First-principles data

LAK predicts that a neutral Pt vacancy in Ta6PtSn in Pm-3 (32-atom cell, from the pure elements) (remark: doubtful: it includes the strain energy of another functional's geometry) has a formation enthalpy of 5.45 eV.

optB88-vdW predicts that a neutral vacancy on the Rh sublattice (VRh) (4-fold site) in AlRh₅Sc₂B₂ in P4/mbm (40-atom cell, chemical potentials of the pure elements) (remark: doubtful: it includes the strain energy of another functional's geometry) has a formation enthalpy of 2.34 eV.

LAK gives neutral N in an interstitial position (Nᵢ) in Al₆WTi in C2/m (24-atom cell, chemical potentials of the pure elements) (remark: doubtful: it includes the strain energy of another functional's geometry) a formation enthalpy of 0.45 eV.

PBEsol gives a neutral Pd vacancy in Ba4PtPdBr2 in P2/m (32-atom cell, from the pure elements) a formation enthalpy of 1.03 eV.

PBEsol gives a neutral vacancy on the S sublattice (VS) in BaHSI in P6₃mc (32-atom cell, chemical potentials of the pure elements) a formation enthalpy of 2.15 eV.

r²SCAN+SOC gives a neutral vacancy on the Ta sublattice (VTa) (next to 2 Ta and 6 W) in MoW₃Ta₃ in R3m (28-atom cell, chemical potentials of the pure elements) a formation enthalpy of 4.00 eV.

vdW-DF3-opt1 gives a neutral In interstitial in In5Ga3Se7S in P1 (32-atom cell, from the pure elements) (remark: doubtful: it includes the strain energy of another functional's geometry) a formation enthalpy of 1.07 eV.

PBEsol predicts that a neutral B interstitial in SrCu in Pnma (32-atom cell, Cu-rich) has a formation enthalpy of 1.35 eV.

PBEsol gives a neutral vacancy on the Ba sublattice (VBa) in TaTiBa₂O₆ in Fm3̄m (40-atom cell, chemical potentials of the pure elements) a formation enthalpy of 3.44 eV.

PBEsol gives a neutral vacancy on the C sublattice (v(C)) (site 3 of 4) in VTa₇C₈ in P1̄ (32-atom cell, chemical potentials of the pure elements) a formation enthalpy of 0.51 eV.

HSE06 predicts that a neutral Hf-on-Ti antisite defect (HfTi) (site 1 of 2) in Ti₃HfO₈ in Immm (36-atom cell, chemical potentials of the pure elements) (remark: doubtful: it includes the strain energy of another functional's geometry) has a formation enthalpy of -0.98 eV.

SevenNet-l3i5 (machine-learned potential) predicts that a neutral vacancy on the F sublattice (VF) in KGeF₂Cl in P2₁/m (40-atom cell, chemical potentials of the pure elements) (remark: doubtful: it relaxed to a cell whose proportions differ from the given one's by over 8%) has a formation enthalpy of 4.26 eV.